We ran LDA on Gd/Si co-doped ZrO2 (12.5/6.25 cat.%, antipolar o-phase, Pbca) with 3.12% of its O sites vacant for charge balance (zero stress, one Zr26Gd4Si2O62 special quasirandom structure (SQS)) (remark: not checked against measurements; the polar phase is strongly distorted) and found that its energy relative to the polar Pca21 phase is 3.1 meV per formula unit.
When WSi2 in I4/mmm (C11b structure, in shear on (011) along [100], other stresses relaxed) is calculated with r²SCAN (remark: past the first instability in r2SCAN), the stiffness of the softest long-wavelength acoustic wave (at 17.5% shear strain) is -7.7 GPa.
We ran ωB97M-V//ωB97X-D3(BJ) on gaseous MoO2(Me-amd)2 (name: bis(N,N'-dimethylacetamidinato)dioxomolybdenum) and found that its change in the cation's energy on relaxing from the neutral's geometry is -0.38 eV.
We ran r2SCAN+rVV10//rev-vdW-DF2 on CHNH2* → CHNH* + H* on the Mo/N-terminated β-Mo2N(001) surface (remark: not checked against measurements) and found that its reaction energy (each species adsorbed separately) is -0.59 eV.
We ran PBEsol on rescaled r2SCAN geometries on the bound Cl–vacancy pair, with the vacancy on the Al site, in nickel monoaluminide in Pm-3m (Cl with 8 Ni and 5 Al neighbors, including Al vacancy formation, chemical potentials from gaseous Cl2 for Cl and the pure element for Al) (remark: not checked against measurements) and found that its solution energy (without zero-point energy) is 3.55 eV and its solution energy (with zero-point energy from r2SCAN) is 3.56 eV.
We ran r²SCAN on a Zn atom (neighbours O at 1.90, 1.99 and 1.99 Å; nearest metal Zn at 2.65 Å; 1.78 Å from the defect) at an O vacancy (charge +1; the missing O was bonded to 1 Ga and 3 Zn; nearest metals Zn at 1.8 Å, Zn at 1.9 Å, Zn at 2.6 Å, Ga at 3.0 Å and In at 3.4 Å) in InGaZnO4 in the amorphous state (remark: a learned potential made the glass; this form is never the stable one in HSE06) and found that its net s spin on the atom (in its PAW sphere) is 0.049 electrons, its net p spin on the atom (in its PAW sphere) is 0.048 electrons and its net d spin on the atom (in its PAW sphere) is 0.010 electrons.
When boron interstitial at the coincident-site interface joining the tetragonal polymorph of MoSi2(110) to the Ti-terminated TiN(111) face (1 solute per 0.71 nm², 4:9 surface unit cell match, twist angle 0.1°, TiN strain 0.9% and 0.6%) is calculated with RPBE (remark: not checked against measurements; an idealized interface, with no sites tried inside the TiN), the segregation energy from an interstitial site in bulk MoSi2 (negative if bound) (most stable site) is -1.79 eV.
When interstitial H near the interface of orthorhombic HfO2(100) on amorphous SiO2 (0.8 Å into the amorphous SiO2 from interface 2, bonded to 1 O at charge +1, bonded to 2 Hf at charge -1, Fermi level at the VBM of orthorhombic HfO2, against H2 molecules) is calculated with r²SCAN (remark: one site in one model; its depth differs with its charge; not checked against measurements), the formation energy (charge -1) is 4.57 eV.
When Li on Al's site in α-Al2O3 in R-3c is calculated with DD-RSH-CAM, the distance from the Li atom to its nearest neighbour, O (charge -1) is 1.83 Å, the displacement of the Li atom from the lattice site (charge -1) is 0.29 Å, the distance from the Li atom to its nearest neighbour, O (charge -2) is 1.92 Å and the displacement of the Li atom from the lattice site (charge -2) is 0.15 Å.
When the bcc W(110) / 7 atomic planes of N-terminated rock-salt TiN(111) / hcp Ru(0001) junction (listed from the bottom up, matched at 10:9:12 surface cells, strained by up to 3.1%, each crystal's close-packed rows turned from the last one's by 0° then 29°) is calculated with r²SCAN (remark: an idealized interface), the interlayer spacing (between the lower W and the TiN) is 1.22 Å, the shortest W-N distance (between the lower W and the TiN) is 2.06 Å and the shortest W-Ti distance (between the lower W and the TiN) is 2.87 Å.
When the N_O–V_O center in monoclinic hafnium oxide (O site (3 × Hf, 2.04–2.14 Å) + O site (4 × Hf, 2.14–2.25 Å), q = +1) is calculated with r²SCAN (remark: such values missed their lab check), the initial-state O 1s binding-energy shift from the perfect crystal (one atom 5.1 Å from the defect's centre) is 0.42 eV.
We ran HSE06 on r2SCAN geometries on an O atom (bonded to 4 Zn; 3.07 Å from the defect) at an O vacancy holding two H (charge 0; as two H on metals; the missing O was bonded to 1 In and 3 Zn; nearest metals Zn at 2.0 Å, Zn at 2.1 Å, In at 2.4 Å, Zn at 2.6 Å and Zn at 2.6 Å) in a-InZnO (In:Zn = 1:5) (remark: such values missed their lab check; a learned potential made the glass) and found that its quadrupole coupling C_Q of ¹⁷O is 3.59 MHz.
When V_Ti in titanium monosilicide in Pnma is calculated with RPBE + dilute-defect thermodynamics (remark: not checked against measurements), the effective formation energy at low temperature (stoichiometric crystal) is 2.06 eV.
We ran RPBE on r2SCAN+rVV10 geometries on single Mn atom on free-standing ML 1H-WSe2 with an in-plane Se divacancy, both vacancies in the top face at adjacent sites (remark: the same calculation in r2SCAN+rVV10 missed its lab check) and found that its binding energy (at its deepest site, against the free atom, positive if bound) is 2.76 eV, its energy relative to the free atom (at the transition state for passing through) is 0.21 eV, its energy relative to an adatom on the pristine sheet (at its deepest site) is -2.85 eV and its energy relative to an adatom on the pristine sheet (at the transition state for passing through) is 0.12 eV.
We ran ωB97M-V//ωB97X-D3(BJ) on gaseous 2-C4F8 (name: (E)-octafluoro-2-butene) (remark: not checked against measurements; the ion is twisted about the double bond) and found that its anion vertical detachment energy is 2.54 eV.
We ran DLPNO-CCSD(T)/CBS//B3LYP-D4 plus ωB97M-V/SMD solvation on the aqueous reaction H3PO4 + SiF(OH)3 → H2O + SiF(OH)2(OP(O)(OH)2) (undissociated molecules at 1 mol/L in pure water, no explicit solvent) (remark: checked against only a few measurements) and found that its Gibbs energy of reaction at 25 °C is 11.7 kJ/mol.